Simulation summary

At the PBEsol level, the (11-20) surface of BaCaZn2Sn2 (P-3m1) (7.0 Å film) shows an electronic DOS in a window of about ±0.2 eV centered on the Fermi energy of 0.489 states/eV per atom. At the HSE06 level, a (110) film of LaNi3Zn2 (≈12-Å-thick layer with the outermost Ni substituted by Pt, indices in the ordered crystal's lattice basis) shows an electronic DOS in a window of about ±0.2 eV centered on the Fermi energy of 0.383 states/eV per atom. According to HSE06, a (11-20)-oriented BaSrMgPd surface (R3m, rhombohedral) (11.4 Å slab) has an electronic DOS in a window of about ±0.2 eV centered on the Fermi energy of 0.556 states/eV per atom. According to PBEsol, the (100) surface of Ta4Ru (I4/m) (3.6 Å film) has an electronic DOS in a window of about ±0.2 eV centered on the Fermi energy of 0.972 states/eV per atom. At the PBEsol level, a (11-20)-oriented Mn2Fe4Co surface (R3m, rhombohedral) (4.9 Å slab) (remark: doubtful) shows an electronic DOS in a window of about ±0.2 eV centered on the Fermi energy of 1.217 states/eV per atom, a degree of spin polarisation around EF of -19.46 % and a maximum atom-resolved spin moment of 2.850 μ_B. According to OFR2, MoPt2-type WPt2 has an electronic DOS in a window of about ±0.2 eV centered on the Fermi energy of 0.560 states/eV per atom and a mean Fermi speed of 5.585 10⁵ m/s. At the HSE06 level, LaRu2GeSi (I4mm) shows an electronic DOS in a window of about ±0.2 eV centered on the Fermi energy of 0.321 states/eV per atom. At the MS-PBEl level, the (010) surface of Ni3Cu7 (C2/m) (7.1 Å film) shows an electronic DOS in a window of about ±0.2 eV centered on the Fermi energy of 0.761 states/eV per atom. At the r2SCAN level, the (110) surface of Sr5Au4Ge (P4/mmm) (10.6 Å film) shows an electronic DOS in a window of about ±0.2 eV centered on the Fermi energy of 0.584 states/eV per atom. At the r2SCAN+rVV10 level, the (101) surface of Ni2Cu (I41/amd) (10.3 Å film) shows an electronic DOS in a window of about ±0.2 eV centered on the Fermi energy of 0.858 states/eV per atom, a degree of spin polarisation around EF of -70.38 % and a maximum atom-resolved spin moment of 0.876 μ_B. At the PBEsol level, Ni4Cu3 (I4/mmm) shows an electronic DOS in a window of about ±0.2 eV centered on the Fermi energy of 1.200 states/eV per atom, a degree of spin polarisation around EF of -64.73 %, a Hill-averaged shear modulus GH of 81.73 GPa, an isotropic Young's modulus in the Voigt–Reuss–Hill (VRH) scheme of 215.9 GPa, an elastic stiffness coefficient c11 of 339.9 GPa and an elastic stiffness coefficient c12 of 96.55 GPa. At the rev-vdW-DF2 level, a (001)-oriented BaSrGe3 surface (Cmcm, orthorhombic) (8.4 Å slab) shows an electronic DOS in a window of about ±0.2 eV centered on the Fermi energy of 0.438 states/eV per atom.